Calculated properties

DFT (r2SCAN) gives the Nb5Te4(1 1 0) surface (space group I4/m, No. 87) (21.8 Å thick) a vacuum work function of 3.87 eV.
DFT (PBEsol) gives a neutral Zr antisite on the Te site (Zr_Te) (site 2 of 2) in Zr2Te (space group C2/m, No. 12) (supercell size: 36 atoms, chemical potential limit: Zr-rich) a formation enthalpy of 1.45 eV.
r²SCAN+rVV10 gives a neutral vacant Pt site (Va_Pt) (next to 3 Ag and 9 Pt) in Pt3Ag (space group P-6m2, No. 187) (calculated in a cell of 36 atoms) a density of states within about 0.4 eV of the Fermi energy of 1.044 states/eV per atom.
hybrid DFT (HSE06) gives Ru substituting for Fe (Ru_Fe) in Ta3FeS6 (space group P6322, No. 182) (substituted fraction x = 1/4) a net spin magnetic moment per cell of 4.146 μ_B and a maximum site-projected spin moment of 1.523 μ_B.
DFT (PBEsol) gives the EuH2(0 1 0) surface (space group Pnma, No. 62) (3.6 Å thick) a net spin moment of 2.33 μ_B/atom.
HSEsol predicts that the BeCN2(1 1 0) surface (space group I-42d, No. 122) (5.4 Å thick) has an ionization energy of 7.45 eV.
TASK predicts that the (11-20) surface of Li2BaSrSb2 (space group P-3m1) (7.2 Å film) has an ionization energy of 3.38 eV.
DFT (PBEsol) gives BaPb2Br3I3 (space group P-6) a cell volume per atom of 32.4 Å³ per atom.
PBEsol+D3(BJ) gives the Li2SiO3(1 1 0) surface (space group Cmc21, No. 36) (14.0 Å thick) an ionization energy of 5.71 eV.
DFT (r2SCAN) predicts that a neutral Ag antisite on the In site (Ag_In) in Au8Ag3In2 (space group Cmmm, No. 65) (calculated in a cell of 26 atoms) has a density of states within about 0.4 eV of the Fermi energy of 0.291 states/eV per atom.
mBEEF predicts that the CaTi2N3(0 1 0) surface (space group Immm, No. 71) (4.1 Å thick) has a density of states within about 0.2 eV of the Fermi energy of 0.493 states/eV per atom.
r²SCAN+D3(BJ) predicts that an isolated sheet of AuInTe2 (space group Pccm, No. 49) (2-layer stack) has an electron affinity of 4.25 eV.
SevenNet-0 (machine-learned potential) predicts that ZrTi2Pt3Si3 (space group P3m1, No. 156) has a cell volume per atom of 17.9 Å³ per atom.
DFT (PBEsol) gives WRu2Pt (space group Cmcm, No. 63) a density of states within about 0.4 eV of the Fermi energy of 0.544 states/eV per atom, a Hill-averaged shear modulus G_H of 195.3 GPa, an E_VRH of 491.4 GPa, a highest Γ-point phonon frequency of the simulation cell of 247.0 cm^-1, an isotropic Poisson ratio (VRH) of 0.258 and a polycrystalline longitudinal sound velocity of 5.929 km/s.
PBEsol+SOC predicts that the (11-20) surface of RbNiInCl6 (space group P312) (6.3 Å film) has a net spin moment of 0.22 μ_B/atom.
DFT (r2SCAN) gives Te substituting for Sb (site 1 of 3) in In8P5Sb3 (space group Pm) (1 in 6) an a of 8.744 angstrom, a unit-cell parameter b of 4.368 angstrom, a length of lattice vector c of 12.32 angstrom, a mean distance between the dopant and its 4 nearest neighbours of 2.884 angstrom and a relative change in volume per atom of 1.008 %.